DFT-r2SCAN predicts that Ti$_{6}$InC (R$\bar{3}$) (remark: metallic, and in good metals electrons carry most of the heat) has a bulk over shear modulus of 1.97, a longitudinal sound speed of 6.32 km/s, a transverse sound speed of 3.48 km/s, a mean sound speed of 3.88 km/s, a Debye temperature of 455 K and a minimum lattice thermal conductivity of 1.1 W/(m K).